Simulation summary

r2SCAN+rVV10 gives the etch step *YCl + HCl(g) → *YCl-Cl + H (on 1 O) (HCl splitting its H-Cl bond; once the site has reacted with 1 HCl) on bare (111) surface of cubic bixbyite Y$_{2}$O$_{3}$ (simulation cell of 1.94 nm²) a calculated thin-slab bandgap (before the etch step, surface states included) of 3.52 eV and a calculated electronic band gap of the product-adsorbed thin slab, with surface states included of 3.54 eV.
PW6B95-D3(BJ)//ωB97X-D3(BJ) predicts that gas-phase ligand exchange between WO$_{2}$Cl$_{2}$ and Ga(CH$_{3}$)$_{3}$ to form WO$_{2}$(CH$_{3}$)Cl and Ga(CH$_{3}$)$_{2}$Cl (remark: not checked against measurements) has a molar reaction enthalpy Δ$_{r}$H at T = 298 K of -32.8 kJ/mol.
PBE0-D3(BJ)//ωB97X-D3(BJ) gives the protolytic elimination of CH$_{4}$ from Pt(CH$_{3}$)(NH$_{2}$)(CO)$_{2}$ + NH$_{3}$ to form Pt(NH$_{2}$)$_{2}$(CO)$_{2}$ in the gas phase (remark: the same calculation in ωB97M-V missed its lab check on activation energies) an enthalpy barrier at 298 K with respect to the free reactants on the singlet potential energy surface of 195.3 kJ/mol.
LAK on r2SCAN geometries gives a Zn atom (bonded to 4 O; 3.58 Å from the defect) at interstitial H (charge -1; as H on metal; nearest metals In at 1.8 Å, In at 2.0 Å, Zn at 2.9 Å, Zn at 3.1 Å and In at 3.4 Å) in amorphous InZnO_x (In/Zn = 2/1) (remark: such values missed their lab check; a learned potential made the glass; usually not the lowest form at this charge) a ⁶⁷Zn quadrupole coupling constant (C_Q) of 21.0 MHz.
HSE06 on r2SCAN geometries gives an O atom (bonded to 4 In; 3.40 Å from the defect) at an O vacancy with one H 2.8 Å away (charge -1; as H on metal; the missing O was bonded to 4 In; the metals nearest to the vacant site are In at 1.8 Å, In at 2.1 Å, In at 2.1 Å, In at 2.6 Å and In at 3.7 Å) in In$_{2}$O$_{3}$ (amorphous) (remark: such values missed their lab check; a learned potential made the glass; it may ionize in a larger cell; metals trap two of the electrons, and in HSE06 such forms are almost never as stable as charge +1; the sign means little, as η is near 1) a C_Q(¹⁷O) of -2.05 MHz.
r2SCAN-D4/SMD//B3LYP-D4 predicts that the attack of two HF on the Si–N bond of Si(OSiH$_{3}$)$_{3}$–NHSiH$_{3}$ (SiON cluster model) in water (3 additional explicit water molecules, 1 M preassociated etchant, associative pathway) (remark: this method missed its lab check; ωB97M-V's Si-N barriers are far below those from measured etch rates) has a free energy of activation ΔG$_{act}$ (25 °C, max. rise from reactants or any prior minimum) of 48.0 kJ/mol and a log10 k (Eyring, per bond, k in s⁻¹, 25 °C, 1 M preassociated etchant) of 4.4.
r2SCAN gives an O atom (bonded to 2 In and 1 Ga; 2.50 Å from the defect) at interstitial H (charge -1; as a hydroxyl; nearest metals In at 2.5 Å, Ga at 2.7 Å, In at 2.8 Å, In at 2.8 Å and In at 3.1 Å) in amorphous InGaO_x (In/Ga = 3/1) (remark: such values missed their lab check; a learned potential made the glass; metals trap two of the electrons, and in HSE06 such forms are almost never as stable as charge +1) a C_Q(¹⁷O) of 4.20 MHz and an asymmetry parameter η of the electric field gradient tensor of 0.26.
HSE06 predicts that V_O with added N near the a-HfO$_{2}$/a-InGa$_{3}$Zn$_{2}$O$_{8}$ interface (1.4 angstroms inside the InGa$_{3}$Zn$_{2}$O$_{8}$ (amorphous) from interface 1) (remark: one site in one model; one charge is only metastable; the glass itself may hold the carrier; includes a wider rearrangement of the stack; this method missed its lab check) has a (+1/0) charge transition level above the VBM of amorphous InGa$_{3}$Zn$_{2}$O$_{8}$ of 3.43 eV.
PBEsol ΔSCF on r2SCAN+rVV10 geometries predicts that a C atom (bonded to H and 2 C; one of 3 alike) of intact adsorbed pyridine on bare CoSi2(111), ending in a Si-Co-Si trilayer (coverage 0.91 per nm²) (remark: not checked against measurements) has a core-level C 1s binding-energy shift (relative to C bonded to H and 2 C in gaseous pyridine, a mean over 3 such atoms, after adding the adsorbate-free surface's work function) of -0.70 eV.
r2SCAN-D4//ωB97X-D3(BJ) gives the protolytic elimination of HBr from ScBr$_{3}$ + H$_{2}$O$_{2}$ to form Sc(OOH)Br$_{2}$ in the gas phase (remark: the same calculation in ωB97M-V missed its lab check on transition metals' reaction enthalpies) a molar reaction enthalpy Δ$_{r}$H at T = 298 K of -23.0 kJ/mol.
binary-encounter-Bethe (BEB) theory on G0W0 levels//ωB97X-D3(BJ) gives gaseous PH2Cl (name: chlorophosphine) (remark: this method missed its lab check) a peak total electron-impact ionisation cross-section of 7.97 Å².
PBEsol ΔSCF on r2SCAN+rVV10 geometries predicts that a Cl atom (in Cl2Ti; bonded to Ti, and to 2 Ta of the surface; one of 2 alike) of the adsorbed product of the step TiCl3* → TiCl2* + Cl* (earlier: TiCl4 dissociates at its bond to Cl) on bare (110)-oriented tantalum surface (adsorbed at a surface density of 0.81 × 10¹⁴ per cm²) (remark: not checked against measurements; may be in another magnetic state; the product may have lower forms) has a Cl 2p3/2 BE shift (after adding the work function of the surface without adsorbates, reference: Cl attached to Ti in TiCl$_{4}$ vapor) of -1.44 eV.